First-principles data

At the r2SCAN on r2SCAN+rVV10 geometries level, a surface Hf atom (bonded to 5 O, and to 2 Cl of the adsorbate; 0.8 Å below the adsorbate-free surface's top heavy atom) beside intact adsorbed TaCl5 on bare, unpassivated (001) surface of the monoclinic polymorph of HfO₂ (coverage 0.95 per nm²) (remark: the surface is metastable, as it has a lower form; at best metastable, as a reacted form is lower) shows a Bader charge of Hf (ground state) of 2.56 e and a Bader charge of Hf (with the core hole, counting its charge) of 2.68 e.